First-principles data

1. amorphous In-Ga-Zn oxide (In:Ga:Zn = 2:1:1), In atom (bonded to 5 O at 2.07 to 2.29 Å), defect-free, quenched sample 5: DFT (r2SCAN) (remark: such values missed their lab check, which had only other elements; a learned potential made the glass) ¹¹⁵In nuclear quadrupole coupling constant (C_Q) -215 MHz, η_Q 0.22
2. a-InGaZnO (In:Ga:Zn = 1:1:2), In atom (bonded to 6 O; 3.39 Å from the defect) at interstitial H (charge -1; as H on metal; nearest metals Ga at 1.7 Å, In at 1.9 Å, Zn at 2.7 Å, In at 3.1 Å and Zn at 3.2 Å): HSE06 on r2SCAN geometries (remark: such values missed their lab check, which had only other elements; a learned potential made the glass; usually not the lowest form at this charge; the sign means little, as η is near 1) ¹¹⁵In nuclear quadrupole coupling constant (C_Q) -267 MHz
3. non-crystalline In2O3, In atom (bonded to 6 O at 2.12 to 2.35 Å), defect-free, quenched sample 2: LAK on r2SCAN geometries (remark: such values missed their lab check, which had only other elements; a learned potential made the glass; the sign means little, as η is near 1) ¹¹⁵In nuclear quadrupole coupling constant (C_Q) 159 MHz
4. amorphous In-Ga oxide (In:Ga = 2:1), In atom (bonded to 6 O at 2.08 to 2.25 Å), defect-free, quenched sample 2: LAK on r2SCAN geometries (remark: such values missed their lab check, which had only other elements; a learned potential made the glass) ¹¹⁵In nuclear quadrupole coupling constant (C_Q) -160 MHz